Ga2Se2S in Cc
functional: r2SCAN+rVV10 with independent particles and r2SCAN+rVV10's gap, where absorption reaches 1 per μm
threshold energy hν for an absorption coefficient of 1 per micron: 2.25 eV

tetragonal CsNa2NbSe4 in I-42m
functional: r2SCAN+rVV10
V/N: 32.4 Å³ per atom